DFT results

When the ordered CdS₀.₂₅Se₀.₇₅ (0 1 0) surface (#12) (film thickness 7.9 Å) is calculated with HSE06 (remark: doubtful: it includes the strain energy of another functional's geometry), the surface energy is 0.5 J/m².